Within r2SCAN ΔSCF, the complex formed by a substitutional Sc impurity at the Ga site and Li at an interstitial site (Sc_Ga–Li_i) in wurtzite gallium nitride (charge +1, atom: Li with 3 N at 1.90 to 1.94 Å and 6 Ga at 2.29 to 2.42 Å, part of the defect) (remark: such values missed their lab check, which had only other elements) is found to have a core-level Li 1s binding-energy shift (relative to Li on Ga's site at charge -2) of 3.68 eV, an initial-state part of the Li 1s shift (relative to Li on Ga's site at charge -2) of 4.15 eV and a final-state (screening) part of the Li 1s shift (relative to Li on Ga's site at charge -2) of -0.47 eV.